First-principles data

| Formula | Case | Functional | Remark | Result |
|---|---|---|---|---|
| α-quartz SiO2(10-10) with 7.6 vicinal silanols per nm² | band of the O-H stretch of hydrogen-bonded OH bonded to Si (the lower in wavenumber of 2 such; one mode per cell) at the reacting site after the step O-H* + HfCl4 → O-HfCl3* + HCl, 1.3 nm² cell | r²SCAN+rVV10 | not checked against measurements; the product may have lower forms | absolute IR intensity A per cell (E-field perpendicular to the surface) 200 km/mol |
| amorphous Si2N2O surface with 1.7 NH2/nm², 3.4 OH/nm² and 3.4 NH/nm² | etch step (*N)(*O)2Si(NH2) + HCl(g) → (*O)2SiCl(NH2) + *NH (HCl breaking the Si-N back bond), Si site with initial bond lengths Si-O 1.63, 1.64 Å and Si-N 1.71, 1.72 Å, breaking the 1.72 Å bond, 1.18 nm² cell | r²SCAN+rVV10 | not checked against measurements; its edge-sharing tetrahedra may be unusually reactive; one patch of a glass that a learned potential made; one site of one small amorphous model; the surface is metastable, as it has a lower form | product energy minus the sum of the isolated reactant energies 0.10 eV |
| (001) surface of monoclinic WO3, bare at first, then loaded with 3.7 HBr per nm² | removal of one surface atom as H2O(g), 1.08 nm² surface cell | HSE06//r²SCAN+rVV10 | not checked against measurements; an upper bound | removal energy of the most easily removed site found, with surface species providing any ligands 1.93 eV |
| one additional N atom incorporated in an amorphous W2C matrix | no ZPVE, mean of per-cell values | PBEsol on rescaled r²SCAN geometries | not checked against measurements; the chain of hops may not join up in DFT; for H in metallic glasses such barriers are mostly above the measured ones; a learned potential made the glass | activation energy for permeation per atom relative to N2 gas 1.20 eV |
| surface reaction N2H4* → NH2NH* + H* over Ru(10-15) in the presence of 1.8 adsorbed acac groups per nm² | 1.69 nm² cell, acac: acetylacetonate | harmonic transition-state theory on optB88-vdW//rev-vdW-DF2 | the same calculation in rev-vdW-DF2 missed its lab check on clean surfaces' barriers | log10(k_f/s⁻¹) at 200 °C 5.3; log10(k_f/s⁻¹) at 300 °C 6.6; log10(k_f/s⁻¹) at 400 °C 7.6; lg(k_rev/s⁻¹) at 300 °C, site-normalised, unit coverages 4.8 |
| non-crystalline In–Ga–Zn oxide with [In]:[Ga]:[Zn] = 2:1:2 | O atom (bonded to 3 In; 3.30 Å from the defect) at interstitial H (charge -1; as H on metal; nearest metals Ga at 1.6 Å, Ga at 1.9 Å, Zn at 3.1 Å, In at 3.1 Å and Ga at 3.4 Å) | LAK on r²SCAN geometries | such values missed their lab check; a learned potential made the glass; usually not the lowest form at this charge; includes a lasting rearrangement of the glass | electric quadrupole coupling constant C_Q of the O-17 nucleus 3.57 MHz |
| the reaction AlCl3* → AlCl2* + Cl* on Al/Rh-terminated RhAl(110) precovered with 5.9 Cl per nm² | 1.01 nm² cell | harmonic transition-state theory on RPBE//rev-vdW-DF2 | an adsorbed state may be short-lived; the saddle has no imaginary mode on a rigid slab; the layer rearranges into a higher form than its reference, and a lower one may exist; may be too fast, as any rise to the separated fragments isn't counted; the reactant is unbound in this method, so this means little | log10(k_f/s⁻¹) at 200 °C 7.6; log10(k_f/s⁻¹) at 300 °C 8.5; log10(k_f/s⁻¹) at 400 °C 9.2 |
| (NH2 + H)/AlN(10-10) at full coverage (one NH2 atop each surface Al, one H atop each surface N) | band of the rock of NH2 bonded to Al (mixed with the wag of NH2 bonded to Al and Hf; the higher in wavenumber of 2 such; 2 modes per cell) at the reacting site before the step N-H* + N-Hf(NH2)3* → (N)2Hf(NH2)2* + NH3 (earlier: HfCl4 binds at N-H and loses Cl as HCl, then NH3 replaces the grafted group's Cl with NH2, releasing HCl (three times)), cell area 0.9 nm² | r²SCAN+rVV10 | - | intensity-weighted centroid of the harmonic frequencies 793 cm^-1; harmonic wavenumber with deuterium substituted for hydrogen 605 cm^-1 |
| H-covered ZrN(100) at a coverage of 4.8 H atoms/nm², starting from the clean surface | 0.84 nm² surface cell | r²SCAN+rVV10 | a rebuilt layer, which a real surface needn't reach | mean net atomic charge (Bader) of added H with 2 Zr neighbors -0.56 e; d(H-Zr), mean for added H bonded to 2 Zr 2.121 angstrom |
| CH2OH(ads) on CH2CHCH2-precovered Ir(211) with a CH2CHCH2 areal density of 1.8 × 10^14 cm⁻² | surface cell area 1.09 nm² | rev-vdW-DF2 | this method missed its lab check on clean surfaces; an adsorbed state may be short-lived | change in adsorption energy relative to the clean surface (positive = weaker binding) 0.17 eV |
| heavily Tl-doped Si3Ge (P-4m2) with 2.08% substitution on the Si sublattice (7.5×10²⁰ cm⁻³) | ordered alloy, periodic neutral dopants, site beside 2 Si and 2 Ge, undoped r2SCAN lattice, site symmetry mm2, no SOC | TASK on r²SCAN geometries | the same calculation in HSE06 missed its lab check; another form is close in energy, and other methods may prefer it | m_opt,c of the pristine host under rigid-band hole doping to the same carrier concentration 0.314 m_0; optical effective mass perpendicular to the c axis of the undoped host in the rigid-band approximation at the same hole concentration 0.315 m_0 |
| hydroxylated α-Al2O3(0001), with 15.3 bridging OH per nm² | reaction (O)2Al(OiPr)* + H2O → (O)2Al(OH)* + iPrOH (co-reactant's ligand exchange; following O-H* + AlMe2(OiPr) → O-AlMe(OiPr)* + CH4 and then O-H* + O-AlMe(OiPr)* → (O)2Al(OiPr)* + CH4; the grafted Al is bonded to two O and one OH of the surface), 1.37 nm² cell | r²SCAN+rVV10 | this method missed its lab check on barriers | activation barrier relative to the adsorbed state 0.81 eV; transition-state energy relative to the separated reactants 0.02 eV; reverse activation barrier measured from the adsorbed final state 0.08 eV; effective energy barrier including the desorption step (largest climb from any state to any later state) 0.92 eV |
| aqueous SiF3-N(CH3)SiH3 + HF2⁻ reaction (Si–N cleavage, SiCN cluster model) | associative pathway, 3 additional explicit waters, etchant concentration 1 mol/L | ωB97M-V/C-PCM//B3LYP-D4 | this method missed its lab check | G_rel of the reactant complex (RC) at 25 °C, with the infinitely separated reactants set to zero 33.3 kJ mol⁻¹; Gibbs energy of activation Δ‡G for TS1 measured from the isolated reactants (formation of the Si-F bond, 25 °C) 33.6 kJ mol⁻¹; ΔG of the first intermediate (adduct) vs. separated reactants at 25 °C -10.6 kJ mol⁻¹; relative Gibbs energy of TS2 (hydrogen transfer, 25 °C, separated reactants as zero) 6.0 kJ mol⁻¹; ΔG(separated reactants → adduct Int2) at 25 °C -8.6 kJ mol⁻¹; ΔG‡ for Si-O bond formation via TS3 measured from the separated reactants at 25 °C -2.0 kJ mol⁻¹ |
| AlAs (F-43m) with Te replacing 1.56% of the As atoms (3.4×10²⁰ cm⁻³) | periodic dopants in charge state q = 0, undoped lattice parameters from r2SCAN | r²SCAN | not checked against measurements | difference in Fermi level depth in the conduction band (with SOC minus without, undoped host, rigid bands, equal electron count) 0.000 eV |
| monoclinic HfO2 | interstitial Fe atom, spin state with total moment 3 μB for defect charge +3 and 4 μB for defect charge +2 | DD-r²SCAN | a lower electronic state was found; such values missed their lab check | E(q = +3, R_eq of q = +2) − E(q = +3, R_eq of q = +3) 1.35 eV; Huang–Rhys factor for lattice relaxation after the charge-state change +2 → +3, evaluated in charge state +3 26; effective phonon energy at charge +3, +3/+2 configuration coordinate 48 meV; E(q = +2, R_eq of q = +3) − E(q = +2, R_eq of q = +2) 1.45 eV; Huang–Rhys factor for lattice relaxation after the charge-state change +3 → +2, evaluated in charge state +2 30; effective phonon energy at charge +2, +3/+2 configuration coordinate 44 meV |
| Cl dopant at the O site of amorphous In-Ga-O with cation ratio In:Ga = 1:5 | O site, pre-defect bonds to Ga of 1.85/1.90/1.91 Å, E_F = E_C, vs. ½Cl2 and ½O2 | HSE06 | a learned potential made the glass; not checked against measurements; one site in one model; includes a lasting rearrangement of the glass | defect formation energy E^f[X^q] for q = +1 3.52 eV; defect formation energy E^f[X^q] for q = -1 4.56 eV |